Relaxed structures from a DFT study of Pt on Zr's site in HfZrO4 (P21)

They can include metastable forms and reference structures, such as a clean host or a free molecule. Learned potentials proposed many of the starting structures, and made any amorphous part.

A periodic cell (Hf32O128PtZr31, charge -4), relaxed in r2SCAN:
192
Lattice="10.1016 -10.1551 -0.0009 -10.1016 -10.1551 0.0009 -10.097 0 -10.5312" pbc="T T T"
Hf -13.94 -10.172 -10.371
Hf -8.91 -10.109 -10.359
Hf -13.936 -15.241 -10.337
Hf -8.949 -15.152 -10.314
Hf -19.053 -10.145 -10.298
Hf -3.852 -10.148 -10.346
Hf -13.963 -5.089 -10.342
Hf -8.894 -5.051 -10.339
O -2.865 -11.967 -9.857
O -7.945 -1.96 -9.92
O -12.941 -11.971 -9.829
O -7.88 -11.868 -9.843
O -12.884 -6.862 -9.807
O -7.877 -6.871 -9.819
O -2.871 -6.918 -9.847
O -7.562 -16.533 -9.749
O -5.211 -13.955 -9.389
O -0.414 -9.007 -9.377
O -10.37 -16.378 -9.288
O -10.287 -13.858 -9.312
O -15.219 -8.922 -9.343
O -5.257 -8.88 -9.335
O -10.272 -8.838 -9.308
O -10.277 -3.812 -9.327
O -5.221 -3.813 -9.333
O -0.237 -11.482 -9.158
O -5.095 -16.508 -9.054
O -15.334 -11.441 -9.141
O -10.283 -11.351 -9.139
O -5.235 -11.422 -9.111
O -10.243 -6.323 -9.106
O -5.221 -6.342 -9.11
Pt -7.997 -18.273 -8.783
O -12.972 -14.542 -8.592
O -2.854 -14.506 -8.601
O -7.921 -14.307 -8.616
O -12.937 -9.462 -8.61
O -2.94 -9.488 -8.575
O -7.935 -9.419 -8.595
O -7.933 -4.394 -8.578
O 1.893 -10.101 -8.363
Zr -13.945 -12.698 -8.056
Zr -3.855 -12.688 -8.063
Zr -8.923 -12.602 -8.051
Zr -3.843 -7.628 -8.06
Zr -8.885 -2.469 -8.087
Zr -13.92 -7.616 -8.026
Zr -8.893 -7.58 -8.048
Zr -6.328 -15.29 -7.777
Zr -11.199 -15.284 -7.738
Zr -16.356 -10.167 -7.73
Zr -11.261 -10.111 -7.711
Zr -6.22 -10.125 -7.729
Zr -1.101 -10.073 -7.722
Zr -6.213 -5.054 -7.721
Zr -11.25 -5.041 -7.733
O -12.25 -11.95 -7.19
O -2.149 -11.989 -7.188
O -7.215 -11.901 -7.163
O -12.198 -6.897 -7.182
O -7.184 -6.9 -7.176
O -2.168 -6.918 -7.195
O -7.112 -1.966 -7.202
O -7.201 -16.876 -6.998
O -4.884 -13.962 -6.697
O -9.911 -13.9 -6.685
O -14.96 -8.869 -6.659
O -4.887 -8.866 -6.657
O -9.886 -3.786 -6.674
O -4.848 -3.8 -6.662
O -9.898 -8.85 -6.646
O -14.94 -11.401 -6.469
O -4.84 -11.407 -6.466
O 0.217 -11.429 -6.472
O 0.142 -8.902 -6.517
O -9.87 -6.319 -6.452
O -4.765 -16.511 -6.436
O -9.91 -11.376 -6.445
O -4.84 -6.332 -6.443
O 0.033 -6.206 -6.309
O -2.18 -14.484 -5.963
O -7.271 -14.399 -5.958
O -12.302 -9.371 -5.96
O -2.251 -9.389 -5.979
O -2.221 -4.282 -5.966
O -7.251 -9.379 -5.948
O 2.907 -9.448 -5.928
O -7.21 -4.372 -5.932
Hf -6.232 -17.745 -5.465
Hf -6.217 -12.684 -5.456
Hf -1.158 -12.672 -5.457
Hf -11.272 -12.691 -5.441
Hf -11.25 -7.584 -5.422
Hf -6.207 -7.593 -5.419
Hf -1.13 -7.612 -5.44
Hf -6.206 -2.539 -5.425
Hf -8.906 -15.239 -5.107
Hf -3.873 -15.219 -5.112
Hf -13.982 -10.125 -5.094
Hf -8.914 -10.133 -5.073
Hf -3.868 -10.143 -5.096
Hf 1.151 -10.089 -5.128
Hf -3.846 -5.069 -5.086
Hf -8.909 -5.049 -5.09
O 2.206 -11.972 -4.586
O -7.885 -11.919 -4.558
O -2.831 -11.944 -4.566
O -2.847 -1.778 -4.568
O -2.813 -17.008 -4.545
O -7.886 -6.861 -4.547
O -2.839 -6.854 -4.541
O 2.217 -6.861 -4.499
O -5.226 -13.948 -4.079
O -0.178 -13.936 -4.073
O -10.284 -8.858 -4.05
O -5.236 -8.869 -4.062
O -5.225 -3.802 -4.056
O -0.176 -3.794 -4.072
O -0.208 -8.852 -3.985
O 4.882 -8.866 -4.042
O -0.169 -16.472 -3.871
O -10.279 -11.404 -3.861
O -5.213 -11.424 -3.866
O -0.169 -11.394 -3.874
O 4.877 -11.405 -3.864
O -5.201 -16.483 -3.848
O -5.231 -6.339 -3.836
O -0.149 -6.334 -3.774
O -2.873 -19.583 -3.358
O -7.927 -14.509 -3.32
O -2.869 -14.511 -3.341
O 2.169 -14.523 -3.337
O -7.937 -9.444 -3.32
O -2.89 -9.446 -3.328
O 2.16 -9.433 -3.342
O -2.869 -4.351 -3.331
Zr -3.832 -17.75 -2.782
Zr -8.909 -12.668 -2.8
Zr -3.851 -12.679 -2.804
Zr 1.209 -12.658 -2.812
Zr -8.911 -7.581 -2.784
Zr -3.86 -7.593 -2.781
Zr 1.206 -7.588 -2.767
Zr -3.863 -2.517 -2.796
Zr -6.217 -15.214 -2.471
Zr -1.165 -15.207 -2.463
Zr -6.218 -10.161 -2.471
Zr -1.162 -10.117 -2.465
Zr 3.878 -10.11 -2.474
Zr -1.163 -5.056 -2.454
Zr -11.277 -10.124 -2.443
Zr -6.232 -5.078 -2.42
O -7.16 -12.047 -1.964
O -2.118 -17.034 -1.908
O -2.147 -11.963 -1.927
O 2.9 -11.933 -1.941
O -7.187 -6.971 -1.883
O -2.144 -6.903 -1.905
O 2.923 -6.892 -1.903
O -2.149 -1.83 -1.928
O -4.846 -13.961 -1.411
O 0.164 -13.913 -1.413
O -4.845 -8.892 -1.408
O 0.202 -8.864 -1.372
O 5.236 -8.86 -1.4
O -9.911 -8.848 -1.393
O -4.863 -3.798 -1.422
O 0.203 -3.789 -1.397
O -4.826 -16.487 -1.192
O 0.29 -16.461 -1.237
O -9.908 -11.396 -1.219
O -4.821 -11.43 -1.214
O 0.214 -11.388 -1.205
O 5.248 -11.405 -1.201
O -4.843 -6.337 -1.17
O 0.216 -6.322 -1.159
O 2.812 -14.382 -0.763
O -2.189 -14.471 -0.695
O -7.178 -9.593 -0.695
O -2.172 -9.403 -0.69
O 2.855 -9.373 -0.705
O 7.86 -9.412 -0.749
O 2.896 -4.378 -0.684
O -2.186 -4.341 -0.688
Hf -6.207 -12.703 -0.182
Hf -1.157 -12.66 -0.177
Hf 3.876 -12.675 -0.17
Hf -1.146 -7.592 -0.151
Hf 3.905 -7.59 -0.163
Hf -1.163 -2.527 -0.161
Hf -1.096 -17.731 -0.115
Hf -6.247 -7.715 -0.111

A periodic cell (Hf32O128PtZr31, charge -3, atomic moments summing to 0.9 μB), relaxed in r2SCAN:
192
Lattice="10.1016 -10.1551 -0.0009 -10.1016 -10.1551 0.0009 -10.097 0 -10.5312" pbc="T T T"
Hf -19.083 -10.198 -10.363
Hf -13.954 -10.158 -10.364
Hf -8.916 -10.105 -10.362
Hf -3.85 -10.142 -10.352
Hf -13.938 -15.237 -10.341
Hf -8.969 -15.145 -10.322
Hf -13.967 -5.077 -10.342
Hf -8.901 -5.046 -10.343
O -2.876 -11.968 -9.859
O -2.872 -6.911 -9.854
O -7.962 -1.963 -9.933
O -7.632 -16.585 -9.777
O -12.948 -11.957 -9.832
O -7.885 -11.869 -9.841
O -12.901 -6.857 -9.808
O -7.881 -6.865 -9.826
O -5.231 -13.955 -9.37
O -0.275 -8.964 -9.397
O -10.388 -16.37 -9.298
O -10.293 -13.852 -9.311
O -15.263 -8.913 -9.332
O -5.245 -8.878 -9.335
O -10.279 -8.835 -9.313
O -10.285 -3.805 -9.328
O -5.223 -3.812 -9.336
O -0.254 -11.468 -9.165
O -5.126 -16.5 -9.068
O -15.338 -11.442 -9.139
O -5.23 -11.413 -9.109
O -10.287 -11.348 -9.141
O -10.252 -6.318 -9.111
O -5.222 -6.34 -9.114
O -12.972 -14.538 -8.597
O -2.864 -14.498 -8.604
O -7.926 -14.324 -8.62
O -2.89 -9.46 -8.6
O -12.958 -9.447 -8.608
O -7.937 -9.416 -8.598
O -7.937 -4.386 -8.583
Pt -8.018 -18.212 -8.548
O 1.93 -10.091 -8.431
Zr -13.943 -12.702 -8.057
Zr -3.847 -12.671 -8.059
Zr -8.929 -12.601 -8.057
Zr -8.897 -7.575 -8.053
Zr -3.841 -7.619 -8.065
Zr -8.891 -2.466 -8.09
Zr -13.934 -7.605 -8.029
Zr -6.296 -15.226 -7.783
Zr -11.201 -15.28 -7.739
Zr -16.338 -10.18 -7.717
Zr -11.269 -10.105 -7.717
Zr -6.225 -10.125 -7.73
Zr -1.084 -10.059 -7.726
Zr -6.218 -5.052 -7.722
Zr -11.255 -5.034 -7.735
O -2.146 -11.964 -7.192
O -12.253 -11.945 -7.193
O -7.214 -11.917 -7.167
O -12.217 -6.887 -7.181
O -7.186 -6.899 -7.179
O -2.164 -6.914 -7.199
O -7.12 -1.96 -7.202
O -7.175 -16.926 -7.108
O -9.905 -13.898 -6.681
O -4.881 -13.949 -6.696
O -14.954 -8.863 -6.655
O -4.88 -8.866 -6.664
O -9.903 -8.845 -6.653
O -9.893 -3.777 -6.676
O -4.852 -3.797 -6.662
O -14.944 -11.4 -6.467
O -9.914 -11.37 -6.451
O -4.845 -11.403 -6.458
O 0.22 -11.416 -6.48
O 0.156 -8.893 -6.529
O -9.88 -6.312 -6.458
O -4.798 -16.49 -6.439
O -4.841 -6.331 -6.447
O 0.042 -6.205 -6.321
O -2.187 -14.468 -5.967
O -7.252 -14.441 -5.967
O -12.301 -9.371 -5.96
O -2.237 -9.39 -5.982
O -2.22 -4.278 -5.971
O 2.903 -9.451 -5.927
O -7.25 -9.383 -5.949
O -7.215 -4.368 -5.933
Hf -6.221 -17.747 -5.457
Hf -6.221 -12.68 -5.45
Hf -1.162 -12.66 -5.458
Hf -11.277 -12.685 -5.447
Hf -11.254 -7.58 -5.426
Hf -6.209 -7.59 -5.422
Hf -1.13 -7.604 -5.445
Hf -6.214 -2.538 -5.424
Hf -8.922 -15.223 -5.11
Hf -3.873 -15.211 -5.11
Hf -13.981 -10.123 -5.096
Hf -8.918 -10.13 -5.08
Hf -3.867 -10.134 -5.099
Hf 1.151 -10.089 -5.119
Hf -3.848 -5.065 -5.09
Hf -8.916 -5.045 -5.093
O -2.822 -17.001 -4.551
O 2.2 -11.964 -4.583
O -7.894 -11.93 -4.566
O -2.843 -11.939 -4.569
O -2.845 -1.77 -4.566
O -7.889 -6.859 -4.549
O -2.836 -6.852 -4.545
O 2.216 -6.858 -4.542
O -5.229 -13.938 -4.079
O -0.186 -13.93 -4.074
O -10.287 -8.856 -4.058
O -5.24 -8.864 -4.061
O 4.873 -8.854 -4.053
O -5.23 -3.798 -4.056
O -0.185 -3.789 -4.072
O -0.211 -8.846 -3.995
O -5.209 -16.479 -3.854
O -0.172 -16.469 -3.874
O -10.279 -11.402 -3.86
O -5.229 -11.406 -3.856
O -0.176 -11.387 -3.876
O 4.875 -11.398 -3.864
O -5.228 -6.332 -3.838
O -0.145 -6.327 -3.786
O -2.883 -19.575 -3.354
O -7.928 -14.5 -3.329
O -2.878 -14.503 -3.342
O 2.162 -14.516 -3.338
O -7.938 -9.444 -3.318
O -2.896 -9.439 -3.331
O 2.158 -9.426 -3.344
O -2.874 -4.348 -3.333
Zr -3.84 -17.737 -2.784
Zr -8.912 -12.673 -2.808
Zr -3.858 -12.665 -2.804
Zr 1.201 -12.653 -2.813
Zr -8.91 -7.577 -2.788
Zr -3.864 -7.59 -2.785
Zr 1.202 -7.585 -2.776
Zr -3.869 -2.514 -2.797
Zr -6.22 -15.211 -2.476
Zr -1.172 -15.202 -2.468
Zr -11.289 -10.12 -2.458
Zr -6.225 -10.137 -2.454
Zr -1.168 -10.11 -2.466
Zr 3.874 -10.109 -2.473
Zr -1.167 -5.057 -2.462
Zr -6.24 -5.07 -2.425
O -2.123 -17.033 -1.912
O -7.188 -11.994 -1.941
O -2.156 -11.954 -1.927
O 2.897 -11.934 -1.938
O -7.189 -6.949 -1.887
O -2.151 -6.896 -1.907
O 2.921 -6.891 -1.916
O -2.159 -1.825 -1.929
O -4.857 -13.948 -1.414
O 0.16 -13.913 -1.413
O -9.913 -8.859 -1.409
O -4.865 -8.878 -1.397
O 0.196 -8.855 -1.377
O 5.24 -8.858 -1.403
O -4.864 -3.794 -1.412
O 0.194 -3.79 -1.402
O -4.833 -16.479 -1.197
O 0.277 -16.466 -1.241
O -9.924 -11.412 -1.223
O -4.841 -11.415 -1.204
O 0.206 -11.383 -1.207
O 5.242 -11.399 -1.199
O -4.853 -6.334 -1.161
O 0.211 -6.321 -1.165
O 2.812 -14.39 -0.753
O -2.194 -14.464 -0.699
O -2.185 -9.396 -0.692
O 2.855 -9.371 -0.706
O 7.882 -9.411 -0.733
O 2.888 -4.369 -0.696
O -2.191 -4.34 -0.691
O -7.239 -9.478 -0.642
Hf -6.21 -12.707 -0.179
Hf -1.167 -12.653 -0.178
Hf 3.87 -12.671 -0.17
Hf -1.155 -7.585 -0.152
Hf 3.902 -7.589 -0.164
Hf -1.183 -2.537 -0.162
Hf -1.104 -17.725 -0.129
Hf -6.237 -7.653 -0.096

A periodic cell (Hf32O128PtZr31, charge -1, atomic moments summing to 0.9 μB), relaxed in r2SCAN:
192
Lattice="10.1016 -10.1551 -0.0009 -10.1016 -10.1551 0.0009 -10.097 0 -10.5312" pbc="T T T"
Hf -13.968 -15.241 -10.36
Hf -19.027 -10.187 -10.396
Hf -13.983 -10.155 -10.355
Hf -3.863 -10.154 -10.357
Hf -8.928 -10.136 -10.361
Hf -13.984 -5.069 -10.355
Hf -8.925 -5.058 -10.352
Hf -8.979 -15.23 -10.332
O -2.91 -6.921 -9.872
O -7.956 -1.93 -9.917
O -7.914 -17.046 -9.808
O -2.871 -11.973 -9.843
O -12.947 -11.947 -9.835
O -7.896 -11.928 -9.837
O -12.956 -6.873 -9.826
O -7.901 -6.874 -9.834
O -10.221 -18.985 -9.308
O -10.472 -16.37 -9.306
O -5.254 -13.964 -9.331
O -10.282 -13.889 -9.326
O -15.376 -8.893 -9.307
O -10.296 -8.858 -9.329
O -5.247 -8.89 -9.332
O -10.304 -3.789 -9.325
O -5.241 -3.817 -9.34
O -0.23 -11.401 -9.168
O -5.232 -16.501 -9.136
O -15.324 -11.448 -9.131
O -10.285 -11.38 -9.133
O -5.229 -11.424 -9.118
O -10.287 -6.327 -9.122
O -5.248 -6.345 -9.128
O -12.988 -14.544 -8.612
O -7.957 -14.5 -8.616
O -2.894 -14.526 -8.607
O -18.077 -9.909 -8.577
O -2.872 -9.451 -8.609
O -13.003 -9.437 -8.609
O -7.945 -9.438 -8.605
O -7.957 -4.383 -8.592
Pt -8.749 -18.007 -8.198
Zr -13.947 -12.719 -8.064
Zr -8.929 -12.653 -8.068
Zr -3.862 -12.686 -8.056
Zr -13.98 -7.598 -8.054
Zr -8.916 -7.59 -8.067
Zr -3.866 -7.607 -8.075
Zr -8.903 -2.482 -8.092
Zr -11.24 -15.255 -7.735
Zr -6.288 -15.251 -7.743
Zr -16.288 -10.201 -7.696
Zr -11.286 -10.123 -7.729
Zr -6.23 -10.145 -7.733
Zr -1.139 -10.092 -7.73
Zr -6.238 -5.064 -7.731
Zr -11.276 -5.043 -7.73
O -7.222 -17.111 -7.198
O -12.259 -11.961 -7.197
O -7.206 -11.976 -7.191
O -2.147 -11.964 -7.199
O -12.269 -6.893 -7.184
O -7.206 -6.914 -7.185
O -2.175 -6.923 -7.203
O -7.154 -1.939 -7.198
O -4.886 -13.97 -6.684
O -9.914 -13.911 -6.674
O -9.919 -8.857 -6.667
O -4.857 -8.886 -6.668
O 0.276 -8.805 -6.675
O -9.907 -3.771 -6.674
O -4.87 -3.812 -6.669
O -14.935 -8.882 -6.645
O -4.89 -16.501 -6.468
O -14.938 -11.431 -6.453
O -9.909 -11.387 -6.469
O -4.848 -11.421 -6.461
O 0.209 -11.38 -6.482
O -9.908 -6.321 -6.47
O -4.856 -6.344 -6.461
O 0.04 -6.211 -6.338
O -7.26 -14.493 -5.969
O -2.206 -14.469 -5.971
O -12.295 -9.404 -5.956
O -7.248 -9.408 -5.962
O -2.155 -9.419 -5.969
O -2.23 -4.287 -5.978
O 2.903 -9.468 -5.947
O -7.236 -4.37 -5.941
Hf -1.164 -12.666 -5.455
Hf -6.252 -17.783 -5.447
Hf -11.28 -12.681 -5.447
Hf -6.226 -12.694 -5.448
Hf -11.277 -7.597 -5.436
Hf -6.219 -7.607 -5.431
Hf -1.157 -7.581 -5.436
Hf -6.221 -2.553 -5.424
Hf -8.947 -15.22 -5.097
Hf -3.89 -15.227 -5.112
Hf -13.975 -10.142 -5.083
Hf -8.927 -10.142 -5.093
Hf -3.859 -10.146 -5.105
Hf 1.188 -10.125 -5.102
Hf -8.932 -5.063 -5.097
Hf -3.87 -5.069 -5.103
O -2.857 -17.022 -4.571
O 2.199 -11.956 -4.576
O -7.901 -11.948 -4.575
O -2.842 -11.942 -4.572
O -7.901 -6.871 -4.561
O -2.843 -6.857 -4.561
O 2.187 -6.879 -4.566
O -2.846 -1.784 -4.557
O -5.246 -13.951 -4.078
O -0.201 -13.942 -4.072
O -10.295 -8.867 -4.064
O -5.239 -8.878 -4.067
O -0.192 -8.868 -4.072
O 4.854 -8.875 -4.055
O -5.241 -3.807 -4.059
O -0.207 -3.792 -4.067
O -5.236 -16.493 -3.87
O -0.191 -16.486 -3.883
O -10.28 -11.408 -3.866
O -5.225 -11.412 -3.867
O -0.176 -11.405 -3.873
O 4.872 -11.418 -3.856
O -5.238 -6.342 -3.854
O -0.172 -6.338 -3.8
O -2.899 -14.521 -3.357
O -2.892 -19.586 -3.335
O -7.947 -14.515 -3.332
O 2.148 -14.522 -3.338
O -7.942 -9.448 -3.334
O -2.891 -9.437 -3.349
O 2.16 -9.447 -3.339
O -2.895 -4.365 -3.338
Zr -3.876 -17.749 -2.799
Zr -8.919 -12.681 -2.806
Zr -3.864 -12.681 -2.807
Zr 1.182 -12.675 -2.804
Zr -8.922 -7.593 -2.802
Zr -3.869 -7.597 -2.801
Zr 1.184 -7.601 -2.786
Zr -3.869 -2.527 -2.794
Zr -6.238 -15.224 -2.479
Zr -1.184 -15.208 -2.479
Zr -11.287 -10.135 -2.463
Zr -6.229 -10.145 -2.467
Zr -1.181 -10.134 -2.475
Zr 3.873 -10.142 -2.463
Zr -6.247 -5.066 -2.453
Zr -1.184 -5.062 -2.46
O -2.158 -17.044 -1.928
O -7.199 -11.985 -1.94
O -2.155 -11.975 -1.936
O 2.893 -11.989 -1.926
O -7.205 -6.917 -1.905
O -2.165 -6.905 -1.914
O 2.898 -6.911 -1.925
O -2.163 -1.823 -1.923
O -4.873 -13.958 -1.418
O 0.17 -13.947 -1.404
O -9.923 -8.872 -1.4
O -4.871 -8.876 -1.393
O 0.173 -8.874 -1.4
O 5.24 -8.879 -1.399
O -4.878 -3.803 -1.402
O 0.179 -3.799 -1.4
O 0.227 -16.487 -1.261
O -4.861 -16.492 -1.209
O -9.911 -11.422 -1.224
O -4.852 -11.418 -1.204
O 0.197 -11.407 -1.205
O 5.238 -11.418 -1.191
O -4.854 -6.34 -1.197
O 0.191 -6.335 -1.175
O -2.21 -14.477 -0.711
O 2.835 -14.506 -0.692
O -7.25 -9.419 -0.675
O -2.209 -9.414 -0.699
O 2.846 -9.403 -0.703
O 7.925 -9.425 -0.679
O 2.862 -4.364 -0.703
O -2.208 -4.334 -0.693
Hf -1.162 -17.72 -0.177
Hf -6.218 -12.715 -0.182
Hf -1.175 -12.677 -0.176
Hf 3.867 -12.7 -0.164
Hf -6.219 -7.614 -0.162
Hf -1.183 -7.604 -0.165
Hf 3.881 -7.608 -0.168
Hf -1.184 -2.53 -0.169

A periodic cell (Hf32O128PtZr31, charge +1, atomic moments summing to 0.9 μB), relaxed in r2SCAN:
192
Lattice="10.1016 -10.1551 -0.0009 -10.1016 -10.1551 0.0009 -10.097 0 -10.5312" pbc="T T T"
Hf -13.977 -15.216 -10.352
Hf -19.011 -10.204 -10.441
Hf -13.966 -10.165 -10.361
Hf -3.885 -10.153 -10.361
Hf -8.931 -10.147 -10.363
Hf -13.98 -5.07 -10.362
Hf -8.934 -5.065 -10.351
Hf -8.936 -15.221 -10.346
O -7.914 -17.097 -9.875
O -12.947 -11.955 -9.834
O -7.903 -11.941 -9.839
O -2.854 -11.948 -9.83
O -12.971 -6.873 -9.826
O -7.897 -6.861 -9.824
O -2.81 -6.84 -9.822
O -7.892 -1.792 -9.837
O -10.224 -19.002 -9.376
O -10.321 -13.99 -9.334
O -5.252 -13.955 -9.328
O -15.361 -8.896 -9.324
O -10.298 -8.876 -9.337
O -5.244 -8.881 -9.336
O -10.305 -3.783 -9.322
O -5.25 -3.805 -9.334
O -0.188 -11.388 -9.157
O -5.269 -16.506 -9.132
O -15.315 -11.438 -9.123
O -10.29 -11.423 -9.135
O -5.229 -11.415 -9.126
O -10.295 -6.333 -9.108
O -5.225 -6.342 -9.128
O -10.134 -16.506 -8.959
O -7.958 -19.718 -8.575
O -12.998 -14.531 -8.599
O -7.938 -14.491 -8.632
O -2.904 -14.522 -8.608
O -12.999 -9.431 -8.612
O -7.947 -9.443 -8.61
O -2.867 -9.422 -8.636
O -7.954 -4.353 -8.598
Pt -8.853 -17.961 -8.321
Zr -13.945 -12.713 -8.057
Zr -8.926 -12.668 -8.066
Zr -3.86 -12.675 -8.059
Zr -13.98 -7.604 -8.067
Zr -8.921 -7.596 -8.063
Zr -3.873 -7.594 -8.057
Zr -8.925 -2.508 -8.067
Zr -6.245 -15.181 -7.773
Zr -11.276 -15.234 -7.663
Zr -16.268 -10.188 -7.708
Zr -11.282 -10.131 -7.736
Zr -6.237 -10.14 -7.733
Zr -1.182 -10.119 -7.735
Zr -6.245 -5.066 -7.732
Zr -11.29 -5.048 -7.723
O -7.439 -17.114 -7.286
O -12.26 -11.955 -7.187
O -7.209 -11.986 -7.195
O -2.148 -11.97 -7.196
O -12.302 -6.877 -7.173
O -7.215 -6.904 -7.184
O -2.2 -6.899 -7.175
O -7.203 -1.841 -7.185
O 0.219 -8.758 -6.781
O -4.876 -13.964 -6.682
O -9.919 -13.906 -6.666
O -14.962 -8.884 -6.662
O -9.927 -8.858 -6.673
O -4.855 -8.882 -6.672
O -9.926 -3.772 -6.662
O -4.892 -3.8 -6.669
O -5.004 -16.512 -6.479
O -14.95 -11.423 -6.455
O -9.904 -11.387 -6.473
O -4.854 -11.422 -6.465
O 0.195 -11.367 -6.474
O -9.927 -6.321 -6.455
O -4.868 -6.335 -6.456
O -0.008 -6.189 -6.262
O -7.265 -14.516 -5.994
O -2.221 -14.47 -5.966
O -12.304 -9.401 -5.968
O -7.248 -9.407 -5.97
O -2.162 -9.428 -5.979
O 2.878 -9.43 -5.973
O -7.263 -4.335 -5.957
O -2.246 -4.263 -5.97
Hf -6.26 -17.809 -5.398
Hf -11.274 -12.666 -5.438
Hf -6.231 -12.696 -5.444
Hf -1.171 -12.67 -5.436
Hf -11.284 -7.603 -5.434
Hf -6.227 -7.608 -5.433
Hf -1.18 -7.585 -5.416
Hf -6.231 -2.542 -5.429
Hf -8.953 -15.208 -5.077
Hf -3.903 -15.242 -5.112
Hf -13.968 -10.149 -5.088
Hf -8.926 -10.138 -5.103
Hf -3.866 -10.148 -5.104
Hf 1.197 -10.14 -5.106
Hf -8.935 -5.068 -5.09
Hf -3.889 -5.059 -5.093
O -2.879 -17.03 -4.584
O -7.899 -11.95 -4.573
O -2.846 -11.941 -4.567
O 2.198 -11.942 -4.566
O -7.907 -6.87 -4.561
O 2.19 -6.865 -4.591
O -2.85 -6.839 -4.551
O -2.843 -1.77 -4.55
O -5.252 -13.96 -4.08
O -0.208 -13.95 -4.063
O -10.3 -8.872 -4.078
O -5.24 -8.879 -4.073
O -0.169 -8.877 -4.107
O 4.846 -8.875 -4.064
O -5.255 -3.797 -4.06
O -0.218 -3.79 -4.057
O -5.25 -16.497 -3.858
O -10.276 -11.411 -3.871
O -5.226 -11.422 -3.871
O -0.177 -11.41 -3.871
O 4.867 -11.414 -3.859
O -5.245 -6.34 -3.857
O -0.19 -16.491 -3.846
O -0.162 -6.346 -3.757
O -2.911 -14.537 -3.36
O -2.881 -9.428 -3.361
O 2.173 -9.439 -3.355
O -2.904 -19.585 -3.341
O -7.941 -14.51 -3.329
O 2.148 -14.517 -3.337
O -7.94 -9.435 -3.345
O -2.906 -4.363 -3.332
Zr -3.892 -17.747 -2.802
Zr -8.917 -12.689 -2.806
Zr -3.863 -12.69 -2.807
Zr 1.172 -12.676 -2.799
Zr -8.92 -7.604 -2.801
Zr -3.864 -7.596 -2.807
Zr 1.182 -7.609 -2.774
Zr -3.873 -2.528 -2.794
Zr -6.239 -15.215 -2.461
Zr -1.196 -15.207 -2.469
Zr -11.295 -10.15 -2.499
Zr -6.227 -10.152 -2.486
Zr 3.862 -10.151 -2.458
Zr -1.186 -10.147 -2.481
Zr -6.242 -5.063 -2.466
Zr -1.19 -5.064 -2.454
O -2.17 -17.065 -1.942
O -7.216 -11.975 -1.919
O -2.156 -11.986 -1.931
O 2.889 -11.991 -1.922
O -7.222 -6.899 -1.902
O -2.171 -6.903 -1.905
O 2.894 -6.899 -1.924
O -2.165 -1.823 -1.921
O -4.874 -13.954 -1.407
O 0.184 -13.959 -1.397
O -9.929 -8.893 -1.438
O -4.868 -8.881 -1.407
O 0.167 -8.881 -1.416
O 5.231 -8.881 -1.403
O -4.884 -3.801 -1.397
O 0.176 -3.802 -1.395
O -4.853 -16.495 -1.192
O 0.152 -16.492 -1.151
O -9.913 -11.431 -1.224
O -4.854 -11.418 -1.205
O 0.193 -11.415 -1.204
O 5.239 -11.419 -1.195
O -4.85 -6.338 -1.208
O 0.185 -6.343 -1.158
O -2.213 -14.481 -0.713
O 2.843 -14.504 -0.686
O -7.243 -9.42 -0.703
O -2.206 -9.419 -0.705
O 2.838 -9.401 -0.705
O 7.91 -9.412 -0.701
O -2.216 -4.325 -0.686
O 2.844 -4.331 -0.693
Hf -1.224 -17.78 -0.221
Hf -6.213 -12.698 -0.175
Hf -1.177 -12.691 -0.173
Hf 3.867 -12.687 -0.168
Hf -6.177 -7.634 -0.199
Hf -1.187 -7.61 -0.163
Hf 3.871 -7.605 -0.165
Hf -1.187 -2.534 -0.169
